Computed values

| crystal | space group | system | method | remark | highest optical phonon frequency at Γ [1/cm] |
|---|---|---|---|---|---|
| Ga4BAs5 | R3m, No. 160 | under uniaxial strain of +0.5% in the [11-20] direction | DFT (PBEsol) | without LO-TO splitting | 615 |